IrPtTe6 [R-3, #148] by HSE06 → density of states within about 0.2 eV of the Fermi level 0.298 states/eV per atom
MgMnP(100) [P4/nmm, #129], 7.4 Å thick by HSEsol → density of states within about 0.2 eV of the Fermi level 0.152 states/eV per atom, spin polarisation near the Fermi level -32.05 %, largest spin moment on one atom 3.838 μB
MnTe2 (manganese ditelluride) [P-3m1, #164], isolated sheet, number of layers: 2 by rVV10+SOC → density of states within about 0.2 eV of the Fermi level 0.674 states/eV per atom, largest spin moment on one atom 3.041 μB, largest orbital moment on one atom, in size 0.072 μB
Ti2Se3(010) [P21/m, #11], 3.5 Å thick by LDA → density of states within about 0.2 eV of the Fermi level 0.993 states/eV per atom
W3Mo(100) [P4/nmm, #129], 7.9 Å thick by PBEsol → density of states within about 0.2 eV of the Fermi level 1.294 states/eV per atom
TiW2Mn(110) [F-43m, #216], 6.5 Å thick by PBEsol → density of states within about 0.2 eV of the Fermi level 1.174 states/eV per atom, spin polarisation near the Fermi level -0.37 %, largest spin moment on one atom 2.166 μB
La3Zn2Al [P4/mmm], (110) surface, 13.0 Å film by r2SCAN+SOC → density of states within about 0.2 eV of the Fermi level 0.796 states/eV per atom
Ag2In(001) [Cmcm, #63], 12.0 Å thick by HSE06 → density of states within about 0.2 eV of the Fermi level 0.243 states/eV per atom
CaLaPdAu(110) [F-43m, #216], 12.7 Å thick by r2SCAN (remark: doubtful) → density of states within about 0.2 eV of the Fermi level 0.728 states/eV per atom
CaLa4Zn5(110) [P4/mmm, #123], 5.2 Å thick by r2SCAN → density of states within about 0.2 eV of the Fermi level 1.202 states/eV per atom
AgCu [P4/nmm, #129] by vdW-DF-C09 → density of states within about 0.2 eV of the Fermi level 0.290 states/eV per atom
Ir4Ni5(110) [I4/mmm, #139], 5.5 Å thick by r2SCAN+rVV10 → density of states within about 0.2 eV of the Fermi level 1.675 states/eV per atom